Ti5RhPd4 in No. 123 by r²SCAN → formation energy -0.6 eV/atom
Ta6SnPb in No. 210 by GGA-PBEsol → formation energy 0.1 eV/atom
HfW2TiO8 in No. 71 by r²SCAN → formation energy -2.8 eV/atom
BaZrPd2Sb2 in No. 164 by DFT-LDA (remark: doubtful: it includes the strain energy of another functional's geometry) → formation energy -0.9 eV/atom
BaSr8Ca4 in No. 87 by optB88-vdW (remark: doubtful: it includes the strain energy of another functional's geometry) → formation energy 0.0 eV/atom
Sc6NiGa5 in Cmmm by DFT-LDA (remark: doubtful: it includes the strain energy of another functional's geometry) → formation energy -0.6 eV/atom
BaSrCu6O8 in No. 71 by GGA-PBEsol (remark: doubtful) → formation energy -1.1 eV/atom
Zn4S3Te in No. 121 by GGA-PBEsol → formation energy -0.7 eV/atom
InGa2AlSe6 in No. 15 by DFT-LDA (remark: doubtful: it includes the strain energy of another functional's geometry) → formation energy -0.6 eV/atom
Mg5Cu4Zn in P4/mmm by optPBE-vdW (remark: doubtful: it includes the strain energy of another functional's geometry) → formation energy -0.1 eV/atom
Pb2CdS3 in Imm2 by GGA-PBEsol → formation energy -0.5 eV/atom
PdPtF8 in No. 44 by BLYP → formation energy -1.4 eV/atom